First-principles data

formula & symmetry & case & method & remark & result \\
\hline
P$_4$SiSnZn$_2$ & I-4 & C$_{\mathrm{P}}$, under the most favorable growth conditions for the defect & r2SCAN with HSE06 band edges & - & formation energy E$_f$ of the defect with charge 0 for a Fermi level at the top of the valence band 2.87 eV; formation energy E$_f$ of the defect with charge -1 for a Fermi level at the top of the valence band 2.91 eV \\
rutile O$_2$Ti & - & nearest-neighbor v$_{\mathrm{O}}$–Nb$_{\mathrm{Ti}}$ pair & HSE06 & sensitive to the host's soft mode; Nb_Ti–v_O(+3) may not be converged; shallow levels aren't counted & highest stable charge state q$_{max}$ 3 e \\
Al$_4$O$_7$Sn & Pmn2$_1$ & Al$_{\mathrm{Sn}}$ & r2SCAN with HSE06 band edges & - & unpaired electron number in the q = +1 state 0.00; unpaired electron number in the q = 0 state 1; unpaired electron number in the q = -1 state 0.00 \\
NaO$_3$P & P-1 & Cl$_{\mathrm{O}}$, Wyckoff 2i, x = 0.13, y = 0.73, z = 0.51, growth conditions giving the defect its lowest formation energy & r2SCAN with HSE06 band edges & - & energy of defect formation with the Fermi level at the gap centre 1.70 eV \\
In$_2$IrSr & Cmcm & (010) surface, Sr termination above 2 In & r²SCAN & - & work function Φ 2.38 eV \\
MgCrO4 & Cmcm & interstitial H & r2SCAN with HSE06 band edges & - & PL FWHM (300 K, hole capture, initial charge 0) 0.66 eV \\
zinc-blende GeSi & - & nearest-neighbor O$_{\mathrm{i}}$–v$_{\mathrm{Ge}}$ pair, alloy in an ordered configuration & r²SCAN & the host may rearrange around v_Ge–O_i(-1); v_Ge–O_i can rearrange into a lower defect & trap level E$_t$ − E$_v$ (0/−1) 0.41 eV \\
Mg$_3$Sb$_2$ & P-3m1 & (10-11) surface, Mg termination above Sb & r2SCAN+rVV10 & - & E$_{surf}$ 0.52 J/m2 \\
AgCuGa$_2$Se$_4$ & I-4 & (110) surface, Se termination above CuGa, from the bulk band edges & HSE06 & - & E$_{vac}$ − E$_{VBM}$ 5.85 eV \\
half-Heusler NiSnTh & - & (100) surface, Ni termination above ThSn, from the bulk band edges & r²SCAN & - & E$_{vac}$ − E$_{VBM}$ 4.11 eV \\
Ba$_{0.762}$Ca$_{2.238}$SnO & Pm-3m & random substitutional alloy & r2SCAN+rVV10 & - & V/N 24.8 Å³ per atom \\
orthorhombic Ca$_2$Ge & - & Y$_{\mathrm{Ca}}$, 4c site (0.15, 0.25, 0.58) & r2SCAN with HSE06 band edges & - & trap level E$_t$ − E$_v$ (+1/0) 0.73 eV; trap depth E$_c$ − E$_t$ (+1/0) 0.01 eV \\